## NaInGeSe4 (space group I-4)
HSE06 with spin-orbit coupling results
DOS effective mass of electrons in the n region: 0.30 m0
calculated smallest vertical gap relative to the band gap E_g: 0.01 eV

## InZn3CuS5 (space group #1)
HSE06 with spin-orbit coupling results
DOS effective mass of electrons in the n region: 0.24 m0
calculated smallest vertical gap relative to the band gap E_g: 0.00 eV